When Fe4MgMn2N2Zn [I4/mmm] is calculated with PBEsol, the excess enthalpy over a mechanical mixture of P4/mmm MnFe2ZnN and P4/mmm MnFe2MgN is 4.241 meV atom⁻¹, the isotropic Poisson ratio (VRH) is 0.273, the longitudinal sound velocity v_l (polycrystalline) is 7.093 km s⁻¹, the speed of sound (shear waves, polycrystal) is 3.965 km s⁻¹ and the Debye temperature from elastic constants is 602.0 K.